In5GaAs2Sb4 in Pm was studied in PET-OMAD-S (machine-learned potential) (remark: without LO-TO splitting), where its highest Γ-point phonon frequency equals 156 1/cm.
Within r2SCAN+D3(BJ), a two-dimensional structure of TiSn3Se8 (+0.75% uniaxial strain in its plane, at right angles to a shortest lattice vector) is found to have an electron affinity of 5.9 eV.
Hf4CrC2N3 in I4mm, #107 was studied in DFT-PBEsol (remark: not the ground state), where its cell volume per atom equals 11 Å^3/atom.
Within hybrid DFT (HSE06), Fe3GeO4 in I-42m (on the lattice of Cu3GeO4) is found to have a calculated bandgap of 0.0 eV.
C8H20AsLiO4 in C2/c, #15 (at 3 GPa) was studied in LDA+SOC, where its maximum atom-resolved spin moment equals 0.699 μ_B and its magnitude of the largest atomic orbital magnetic moment equals 0.013 μ_B.
Cu2CdGeS3Te in Cm, #8 was studied in hybrid DFT (HSE06), where its length of lattice vector a equals 8.088 Å, its b-axis lattice constant equals 8.001 Å, its lattice constant c equals 6.713 Å, its density ρ equals 5.042 g cm⁻³, its ⟨d_NN⟩ equals 2.346 Å and its ∠(a, c) of the conventional cell equals 125.6 °.
IF5 in Cmc2_1, #36 (at 4 GPa) was studied in GLLB-SC, where its calculated bandgap equals 6.9 eV.
HfTiZr4Sn4 in P4/m, #83 (on the lattice of HfTiZr4Ga4) was studied in rVV10, where its mean density of states in a window of roughly ±0.2 eV centred on E_F equals 0.849 states/eV per atom.
LaNi2In in Pmma, #51 was studied in DFT (r2SCAN), where its cell volume per atom equals 19 Å^3/atom.
Within TPSSh, Na2LaYS4 in P2/m is found to have a calculated bandgap of 3.1 eV.
In2Ga3Al2P7 in R3m, #160 (-1.5% uniaxial strain along [1-100]) was studied in DFT (r2SCAN), where its cell volume per atom equals 22 Å^3/atom.
Within WC, Ba2RuCoO6 in Fm-3m, #225 is found to have a mean density of states in a window of roughly ±0.2 eV centred on E_F of 0.870 states/eV per atom, a spin polarization around the Fermi energy of 19.40 % and a maximum atom-resolved spin moment of 2.686 μ_B.
Within HSE06+D3(BJ), TiMo3S6Te2 in P3m1, #156 (+0.8% biaxial strain in the (0001) plane) is found to have a mean density of states in a window of roughly ±0.4 eV centred on E_F of 0.143 states/eV per atom.
Within PET-OMAD-S (machine-learned potential), Pt2Ga5 in R-3m is found to have a K_0 of 95 GPa.
C4H10N2O4 in Pccn, #56 (+2% biaxial strain in the (010) plane) was studied in r2SCAN+D3(BJ)-ATM, where its ΔE vs. the undeformed cell equals 0.553 meV per atom and its average in-plane stress (tensile positive) equals 0.509 GPa.
Within DFT-PBEsol, CdScAu in P-62m, #189 is found to have a wavenumber of the lowest-lying optical phonon at the Brillouin zone centre (negative if imaginary) of 65.08 1/cm.